Simulation summary

Compound, Case, Method, Remark, Result
a 4-layer stack of BN in Ab Bc Ca Bc stacking, "sites lettered from the bottom, anions in capitals", r2SCAN+rVV10, -, vdW gap d_vdW between layers 1 and 2 from the bottom (atomic plane to atomic plane) 3.278 Å; vdW gap d_vdW between layers 2 and 3 from the bottom (atomic plane to atomic plane) 3.266 Å; vdW gap d_vdW between layers 3 and 4 from the bottom (atomic plane to atomic plane) 3.278 Å
AbA BcB AbA CaC AbA polytype of 5-layer WSe2, "sites lettered from the bottom, anions in capitals", optB86b-vdW, not checked against measurements, vdW gap d_vdW between layers 1 and 2 from the bottom (atomic plane to atomic plane) 3.197 Å; vdW gap d_vdW between layers 2 and 3 from the bottom (atomic plane to atomic plane) 3.197 Å; vdW gap d_vdW between layers 3 and 4 from the bottom (atomic plane to atomic plane) 3.198 Å; vdW gap d_vdW between layers 4 and 5 from the bottom (atomic plane to atomic plane) 3.199 Å
5-layer stack of MoS2 in AbA BcB CaC AbA BaB stacking, "sites lettered from the bottom, anions in capitals", optB86b-vdW, not checked against measurements, vdW gap d_vdW between layers 1 and 2 from the bottom (atomic plane to atomic plane) 3.034 Å; vdW gap d_vdW between layers 2 and 3 from the bottom (atomic plane to atomic plane) 3.034 Å; vdW gap d_vdW between layers 3 and 4 from the bottom (atomic plane to atomic plane) 3.034 Å; vdW gap d_vdW between layers 4 and 5 from the bottom (atomic plane to atomic plane) 3.059 Å
parallel-stacked WSe2/MoSe2/WSe2 sandwich structure (AbA BcB AbA), "sites lettered from the bottom, anions in capitals, strained to a common lattice", optB86b-vdW, not checked against measurements, vdW gap d_vdW between layers 1 and 2 from the bottom (atomic plane to atomic plane) 3.179 Å; vdW gap d_vdW between layers 2 and 3 from the bottom (atomic plane to atomic plane) 3.179 Å
a 5-layer stack of WS2 in AbA BcB AbA BaB AcA stacking, "sites lettered from the bottom, anions in capitals", DFT (LDA), not checked against measurements, vdW gap d_vdW between layers 1 and 2 from the bottom (atomic plane to atomic plane) 2.937 Å; vdW gap d_vdW between layers 2 and 3 from the bottom (atomic plane to atomic plane) 2.944 Å; vdW gap d_vdW between layers 3 and 4 from the bottom (atomic plane to atomic plane) 2.950 Å; vdW gap d_vdW between layers 4 and 5 from the bottom (atomic plane to atomic plane) 2.939 Å
parallel-stacked WS2/MoS2/WS2 sandwich structure (AbA BcB AbA), "sites lettered from the bottom, anions in capitals, strained to a common lattice", DFT (LDA), not checked against measurements, vdW gap d_vdW between layers 1 and 2 from the bottom (atomic plane to atomic plane) 2.910 Å; vdW gap d_vdW between layers 2 and 3 from the bottom (atomic plane to atomic plane) 2.910 Å